First-principles data

Au1 La1 O2 (space group P6$_3$/mmc) by r²SCAN shifted to the HSE06 gap + SOC => direct absorption onset at α = 1 μm⁻¹ 3.63 eV, calculated optical absorption onset relative to E$_g$ 0.16 eV, direct absorption onset at α = 10 μm⁻¹ 3.86 eV, direct absorption coefficient at 589 nm 0.00 per μm, limiting efficiency of a 0.5-micrometre-thick solar cell based on the direct absorption spectrum 0.7 %